First-principles data

compound, space group, functional, result
AcThPt2, R-3m, DFT-r2SCAN, Th 5f PDOS per atom integrated over occupied states 0.6; occupied Th 5f band centre relative to EF -2.73 eV; Pt 5d PDOS per atom integrated over occupied states 8.8; occupied Pt 5d band centre relative to EF -3.89 eV
CaIrSi2, Cmcm, DFT-r2SCAN, EFG Vzz (Ca) 1.96 ×10²¹ V/m²; EFG asymmetry parameter η at the Ca site 0.11; magnitude of e²qQ/h at the Ca site 1.94 MHz; highest pure quadrupole resonance frequency of calcium 0.414 MHz
Na2Mn2TaSe6, C2/m, DFT-r2SCAN, average Na Bader charge 0.86 e; average Mn Bader charge 1.20 e; average Ta Bader charge 2.03 e; average Se Bader charge -1.03 e
Sc2IrPt, Fm-3m, DFT-r2SCAN, DOS at EF with SOC 0.54 per eV per atom; SOC-corrected cohesive energy 6.05 eV per atom